First-principles data

At the PBEsol on HSE06 geometries level, interstitial platinum in c-Si (charge +1, spin 1/2, about C2h symmetry, nucleus: Si with 4 Si at 2.32 to 2.58 Å and 1 Pt at 2.39 Å, with the most spin, mean of 2 alike) (remark: probably depends on the cell's size) shows a spin-up minus spin-down electron count in the atom's Voronoi cell of 0.062 electrons.